First-principles data

TiMnPt2 [P4/mmm], on the lattice of ZrMnPt2 | PBEsol+DMFT | largest screened d-shell local moment in the paramagnetic phase 3.300 μB | instantaneous d-shell moment (maximum over sites) 3.535 μB
Ga2SbAs [P-6m2] | HSE06 hybrid DFT | computed E_gap 0.0 eV [lab value: GaAs0.5Sb0.5 (alloy, F-43m): band gap = 0.81 eV]
Ta-Mo compound Ta2Mo5 [C2/m], lattice parameters set to V2Mo5 values | DFT (PBEsol) | Debye temperature derived from elastic moduli 449.6 K
Ir-Ni compound IrNi [I41/amd] | SevenNet-0 (machine-learned potential) | mean atomic volume 13 A^3/atom
Ba2CaB2Se6 [C2/m] | HSE06 hybrid DFT | average electron effective mass 0.83 mₑ
rubidium potassium mercury telluride (RbKHgTe) [F-43m] | HSE06 hybrid DFT | average electron effective mass 0.36 mₑ
ZrCuSi [P63/mmc] | HSE06 hybrid DFT (remark: without LO-TO splitting) | top zone-centre optical mode 378 cm-1
Ti3Ir2NiIn2Si [Ama2] | N12 (remark: doubtful: it includes the strain energy of another functional's geometry) | energy per atom referenced to the Amm2 atomic arrangement 34.26 meV per atom
S2As2O9 [P21/c], at 1.5 GPa | HSE06+D3(BJ) (remark: doubtful: the result may have an error that comes from the set-up or the analysis) | average electron effective mass 1.64 mₑ
SbPbF7 [P-1], pressure: 2 GPa | r2SCAN+rVV10 | cell length a 4.625 Å | lattice constant b 7.273 Å | lattice parameter c 7.430 Å | ρ 6.592 g/cm3 | mean nearest-neighbour distance 1.978 Å | shortest Sb–neighbor distance in the first coordination shell 1.881 Å
Sr2TeCl2 [R-3m] | vdW-DF-cx | average electron effective mass 0.48 mₑ
Hf-W-Al-Ga compound Hf2WAl2Ga [C2/m], [001], [010] shear strain component = +6.75% | PET-MAD-S 1.6 (machine-learned potential) | ΔE vs. the undeformed cell 19.17 meV per atom | shear stress 5.278 GPa